Computed values

Calculations on rhombohedral Ba<sub>4</sub>AgAu<sub>2</sub>Bi (R-3m, #166) (in the unit cell of Ca<sub>4</sub>AgAu<sub>2</sub>Bi) with SOGGA11 yield a theoretical band gap of 0.00 eV.
With DFT-HSE06, we obtain for Pd2Si5GeP4 (P1) (-4.5% uniaxial strain along [010], other dimensions held) a theoretical band gap of 0.55 eV.
Calculations on cubic YAgCuGa (F-43m, #216) with DFT-r2SCAN yield a theoretical band gap of 0.00 eV.
With RS-DDH, we obtain for trigonal AlAsSiS (P3m1, #156) (+1% biaxial (0001) strain at constant perpendicular cell length) a theoretical band gap of 2.05 eV.
With DFT-r2SCAN, we obtain for SrTlO6I (P312) a theoretical band gap of 2.17 eV.
With DFT-r2SCAN, we obtain for rutile MoO2 (P42/mnm) a theoretical band gap of 0.00 eV.
With GW (G0W0@r²SCAN), we obtain for cubic KBaP (F-43m, #216) (+2.4% biaxial strain parallel to (110)) a theoretical band gap of 1.88 eV.
With DFT-r2SCAN, we obtain for orthorhombic BeMg<sub>2</sub>SSe<sub>2</sub> (Imm2, #44) a theoretical band gap of 3.39 eV.